Cp overlayer on the mixed Ni/Si-terminated (111) face of NiSi, 1.54 nm² cell / RPBE//rev-vdW-DF2 (remark: not checked against measurements) / ΔEf per adsorbate at 0.6 nm^-2 vs. CH4(g) and H2(g), mean: 5.89 eV / ΔEf per adsorbate at 1.3 nm^-2 vs. CH4(g) and H2(g), mean: 5.98 eV / ΔEf per adsorbate at 1.9 nm^-2 vs. CH4(g) and H2(g), mean: 6.02 eV / ΔEf per adsorbate at 2.6 nm^-2 vs. CH4(g) and H2(g), mean: 6.06 eV